BiScTe3 [No. 160], two-dimensional structure, 2 layers thick by GW (G₀W₀@r2SCAN) (remark: doubtful) => computed smallest direct gap 0.413 eV
ordered Zr0.625Ti0.375N [No. 35], molybdenum at the zirconium position (site 1 of 4), 1 of 10 replaced by optPBE-vdW => density of states within about 0.4 eV of the Fermi level 0.384 states/eV per atom